Within rev-vdW-DF2, cyclo[C(CC)CCHCHCH]* -> CCHCHCHCCC* on Al/Ru-terminated RuAl(110) (remark: this method missed its lab check) is found to have an activation energy from the adsorbed reactant of 1.02 eV.